## hexagonal ZnO (P63mc) with Ti substituting for 6.25% of the Zn atoms (2.6×10²¹ cm⁻³), neutral dopant superlattice, lattice fixed at the undoped r2SCAN value, Cs site, without SOC
LAK on r²SCAN geometries results
remark: not checked against measurements; another form is close in energy, and other methods may prefer it
centre energy of the second-lowest majority-spin Ti d band in the conduction band relative to Ev: 3.61 eV
E − EV at the bottom of the second-lowest majority-spin Ti d conduction-band level: 3.39 eV
top of the second-lowest majority-spin Ti d level in the conduction band above the valence band edge: 4.25 eV
fractional occupancy of the second-lowest Ti d-derived level in the conduction band, majority spin: 0.0 %
Ti weight of the second-lowest majority-spin Ti d level in the CB: 74 %